Calculated properties

* NaAuPbTe2 (space group P-1), Sc_Pb, substituted fraction x = 1/6: HSE06 (remark: doubtful: it includes the strain energy of another functional's geometry) substitution energy -1.08 eV